First-principles data

c-Si (111) surface, 6.3 Å layer with hydrogen surface passivation by DFT-HSE06 -> computed electronic band gap 2.09 eV; vs experimental value: bulk Si (cubic, Fd-3m): band gap = 1.12 eV (298 K)
Be3Zn3S4Se2 (Cm), (010) surface, 11.2 Å film by DFT-PBE -> specific surface energy 0.39 J m⁻²
CuPt-ordered Ga0.5Al0.5As by DFT-r2SCAN -> volume per atom 22.8 A^3/atom
W2MoS5Se (Cm), sheet, 1 layer by PET-OMat-S+D3(BJ) (machine-learned potential) -> enthalpy of formation -0.81 eV per atom
MgPbF4 (magnesium lead fluoride) (P4/mmm) by DFT (LDA) -> volume per atom 12.9 A^3/atom
Al5P3As2 (R3m), (11-20) surface, 7.9 Å film by HSEsol -> ionization energy 6.08 eV
GaTe, neutral Te-on-Ga antisite (site 3 of 3) in a sheet, 36-atom cell by DFT-PBE (remark: doubtful) -> ionization energy 4.69 eV
CoCuSbAs (P3m1), (11-20) surface, 7.6 Å film by DFT-PBE (remark: doubtful: it includes the strain energy of another functional's geometry) -> specific surface energy 0.94 J m⁻²
YSc2N3 (yttrium scandium nitride) (P-3m1) by DFT-PBE -> enthalpy of formation -1.81 eV per atom
Li16NbOP8Ta (R3) by HSE06@PBE -> computed electronic band gap 2.49 eV
SiSe2 (I-42d), (110) surface, 6.3 Å film by DFT (LDA) (remark: doubtful: it includes the strain energy of another functional's geometry) -> specific surface energy 0.65 J m⁻²
SnHgSe2 (Cm), sheet, 4 layers by HSE06@PBE -> computed minimum direct energy gap 1.433 eV
Li2BiNbO6 (Amm2) by DFT (LDA) -> computed electronic band gap 0.27 eV
SrCaH4, (010) film, about 14 Å thick (on the ordered crystal's own axes), with Br for the outermost H by DFT-HSE06 -> computed electronic band gap 4.23 eV
ordered RuGe0.5Si0.5 (100) surface (P21), 4.8 Å thick film by DFT-PBE -> average nearest-neighbor distance ⟨dNN⟩ 2.439 Å, slab thickness between the outermost nuclei 3.374 Å, shortest interatomic distance d_min 2.385 Å
ordered ZrSi0.5Ge0.5 (Pmn21) by DFT-PBE -> electronic density of states near the Fermi level (within about 0.2 eV) 0.243 states/eV per atom
AlAs2Ga2P (P3m1), neutral Al vacancy (V_Al), 24-atom supercell, referenced to the pure elements by DFT-PBEsol (remark: doubtful) -> formation energy E_f 3.53 eV
HfSnS4 (P-3m1) by PBE+D3(BJ) -> computed widest gap in the density of states around EF 0.915 eV, computed HOMO-LUMO gap 0.915 eV
LaPd2Sb2 (lanthanum palladium antimonide) (P4/nmm), K-for-La substitution (K_La), sublattice concentration 1/6 by DFT (LDA) -> a 4.600 Å, unit-cell edge length c 10.38 Å, ⟨d⟩ from the doped site to its 18 NNs 3.553 Å, ΔV_atom/V_atom 0.414 %
SSb2SeTe (R3m) by DFT (LDA) -> electron effective mass m* 0.11 m_0
NiAs-type CrTe (11-20) surface, 10.1 Å thick film by DFT (LDA) -> total magnetic moment per atom 1.66 Bohr magnetons per atom
In3PSb2 (010) surface (Imm2), 20.1 Å thick film by DFT-PBEsol -> ionization energy 4.56 eV
Au2GeK2Se4 (010) surface (Fddd), 14.0 Å thick film by DFT (LDA) (remark: doubtful: it includes the strain energy of another functional's geometry) -> specific surface energy 0.26 J m⁻²
ordered CdCl1.5Br0.5 (P3m1), Se-for-Br substitution (Se_Br), sublattice concentration 1/4 by PBEsol+D3(BJ) (remark: doubtful: the moment doesn't fit the electron count, so bands are partly filled on this k-mesh) -> net spin magnetisation per cell 0.778 Bohr magnetons, highest spin moment of any atom 0.456 Bohr magnetons
WVO4 (tungsten vanadium oxide) (Cmmm), (100) facet, 13.2 Å thick film by DFT-r2SCAN (remark: not the ground state; doubtful: it includes the strain energy of another functional's geometry) -> specific surface energy 1.12 J m⁻²
Ta2Co (I4/mcm), (101) surface, 9.7 Å film by DFT-PBE -> work function 4.28 eV
AlSc2N3 (Immm), (001) surface, 18.5 Å film by revPBE -> electron affinity 2.09 eV
C40 Si2Ta (P6422) by DFT-PBE -> electronic density of states near the Fermi level (within about 0.4 eV) 0.301 states/eV per atom
ordered Ta0.5Nb0.5C (P-6m2), O-for-C substitution (O_C) (next to 3 Nb and 2 Ta), sublattice concentration 1/16 by DFT (LDA) -> electronic density of states near the Fermi level (within about 0.4 eV) 0.414 states/eV per atom
HfWC, (11-20) film, about 8 Å thick by rev-vdW-DF2 -> computed electronic band gap 0.00 eV
hcp Tc (10-10) surface, 9.4 Å thick film by DFT-PBEsol -> electronic density of states near the Fermi level (within about 0.2 eV) 1.077 states/eV per atom
L10 CoPt (110) surface (P4/mmm), 9.4 Å thick film by DFT-PBEsol -> total magnetic moment per atom 1.16 Bohr magnetons per atom